First-principles data

Al2NiY (#123) | BEEF-vdW (remark: doubtful: the cell and its end members may not have kept one structure) | E_mix (ref. YAl and NiAl, both Pm-3m): 210.1 meV per atom